DFT results

Crystal & Symmetry & System & Method & Remark & Result \\
\hline
α-cristobalite silicon(IV) oxide & - & Sb on the Si site, 25% Sb & mBJ & - & total magnetization of the cell 1 μ_B; largest on-site spin moment 0.272 μ_B \\
In2Ga2Se3Te & P3m1, #156 & neutral In-on-Te antisite, 32-atom cell & optB86b-vdW & doubtful & total magnetization of the cell 0.996 μ_B \\
Mo4S6SeTe & P3m1 & Cl substituting for S (site 5 of 6), 1 in 18 & PBE+D3(BJ) & doubtful & total magnetization of the cell 0.344 μ_B; largest on-site spin moment 0.081 μ_B \\
Si2N2O & Cmc21 & Ge substituting for N, 1 in 16 & PBE & - & total magnetization of the cell 1 μ_B; largest on-site spin moment 0.199 μ_B \\
InGa3Se3S & P3m1, #156 & Cl on the Se site (site 3 of 3), 8.33% Cl & PBE+D3(BJ) & doubtful: the moment doesn't fit the electron count, so bands are partly filled on this k-mesh & total magnetization of the cell 0.583 μ_B; largest on-site spin moment 0.031 μ_B \\
GaAl2PAs2 & P3m1, #156 & Si on the As site (next to 4 Al), 1 in 8 & HSE06+D3(BJ) & doubtful & total magnetization of the cell 0.000 μ_B; largest on-site spin moment 0.000 μ_B \\
Cu2CdO4 & I41/amd, #141 & neutral Cu vacancy defect, 28-atom cell & LDA & doubtful: the moment doesn't fit the electron count, so bands are partly filled on this k-mesh & total magnetization of the cell 0.546 μ_B; largest on-site spin moment 0.070 μ_B \\
InGa5As6 & P3m1, #156 & Ge on the Ga site (site 2 of 5), 1 in 20 & r2SCAN & doubtful & total magnetization of the cell 0.333 μ_B; largest on-site spin moment 0.046 μ_B \\
CsBa2PI2 & P-6m2, #187 & Te on the I site, 1 in 8 & LDA & - & total magnetization of the cell 1 μ_B; largest on-site spin moment 0.131 μ_B \\
Ti5CoIn2N2 & I4/mmm, #139 & Zr on the Ti site (site 2 of 2), 5% Zr & HSE06 & not the ground state & total magnetization of the cell 12.61 μ_B; largest on-site spin moment 1.566 μ_B \\
defect chalcopyrite zinc gallium sulfide & - & Sb on the Zn site, 1 in 5 & mBJ & - & total magnetization of the cell 1 μ_B; largest on-site spin moment 0.291 μ_B \\
In3GaTe2Se2 & P3m1, #156 & Pb on the In site (next to 1 In and 3 Te), 1 in 12 & LDA & doubtful: the moment doesn't fit the electron count, so bands are partly filled on this k-mesh & total magnetization of the cell 0.668 μ_B; largest on-site spin moment 0.100 μ_B \\
CaHf2O5 & Cmcm, #63 & H on the O site (next to 2 Ca and 2 Hf), 1 in 20 & LDA & - & total magnetization of the cell 0.998 μ_B; largest on-site spin moment 0.136 μ_B \\
GeSi2N4 & P21/m, #11 & C on the N site (site 3 of 4), 1 in 16 & PBEsol & - & total magnetization of the cell 1 μ_B; largest on-site spin moment 0.229 μ_B \\
GeSiO4 & P-421m, #113 & N on the O site (next to 2 Ge and 1 Si), 12.5% N & PBEsol & - & total magnetization of the cell 1 μ_B \\
MgSnO2 & Pm, #6 & In on the Sn site (site 2 of 3), 1 in 6 & rev-vdW-DF2 & doubtful: the moment doesn't fit the electron count, so bands are partly filled on this k-mesh & total magnetization of the cell 0.714 μ_B; largest on-site spin moment 0.150 μ_B \\
zinc-blende tin monocarbide & - & B on the Sn site, 25% B & HSEsol & doubtful & total magnetization of the cell 0.111 μ_B; largest on-site spin moment 0.017 μ_B \\
Cd4Se3Te & Pmm2, #25 & Al on the Cd site (next to 4 Se), 25% Al & LDA & doubtful & total magnetization of the cell 0.098 μ_B; largest on-site spin moment 0.019 μ_B \\
Ga3AlP2As2 & P1, #1 & Pb on the Al site, 1 in 4 & r2SCAN & - & total magnetization of the cell 1 μ_B; largest on-site spin moment 0.108 μ_B \\
In2GaAlN4 & I-4, #82 & Hg on the Ga site, 1 in 4 & LDA & doubtful & total magnetization of the cell 0.000 μ_B; largest on-site spin moment 0.000 μ_B \\
Mg5Zn2O7 & P-1, #2 & neutral Zn vacancy defect, 28-atom cell & PBE & - & total magnetization of the cell 2 μ_B; largest on-site spin moment 0.263 μ_B \\
aluminium antimonide & P3m1, #156 & neutral Al-on-Sb antisite, under +1% of biaxial strain in the (0001) plane, 36-atom cell & AM05 & doubtful & total magnetization of the cell 0.000 μ_B \\
dichromium pentafluoride & C2/c, #15 & Mn on the Cr site (6-fold site), 1 in 8 & r2SCAN & - & total magnetization of the cell 29 μ_B; largest on-site spin moment 4.564 μ_B \\
MgCd2ZnTe4 & I-4 & neutral Mg vacancy, 32-atom cell & LDA & - & total magnetization of the cell 0.013 μ_B; largest on-site spin moment 0.001 μ_B \\
LuAl3O6 & R3, #146 & Hg on the Lu site, 1 in 4 & PBE & - & total magnetization of the cell 0.999 μ_B; largest on-site spin moment 0.123 μ_B \\
orthorhombic magnesium silicon nitride & Pna21, #33 & Ga on the Si site, 1 in 8 & r2SCAN & - & total magnetization of the cell 0.999 μ_B; largest on-site spin moment 0.118 μ_B \\
Mg2CdZn3O6 & P3m1, #156 & N on the O site (site 3 of 6), 1 in 18 & LAK & - & total magnetization of the cell 1 μ_B; largest on-site spin moment 0.539 μ_B \\
phenacite-type trigermanium tetranitride & - & neutral N vacancy defect (site 2 of 2), 28-atom cell & r2SCAN+D3(BJ) & doubtful: the moment doesn't fit the electron count, so bands are partly filled on this k-mesh & total magnetization of the cell 0.518 μ_B; largest on-site spin moment 0.035 μ_B \\
manganous sulfide & R-3m, #166 & neutral interstitial C atom, 28-atom cell & LDA & - & total magnetization of the cell 2 μ_B; largest on-site spin moment 4.436 μ_B \\
NaSb3F10 & P63 & neutral Cu interstitial, 28-atom cell & WC & - & total magnetization of the cell 1 μ_B; largest on-site spin moment 0.066 μ_B \\
molybdenum(IV) selenide & - & P on the Se site in a sheet, 7.14% P & PBEsol & doubtful & total magnetization of the cell 1 μ_B; largest on-site spin moment 0.192 μ_B \\
wurtzite indium monoantimonide & - & Pb on the In site, 5.56% Pb & PBEsol0 & - & total magnetization of the cell 3 μ_B; largest on-site spin moment 0.085 μ_B \\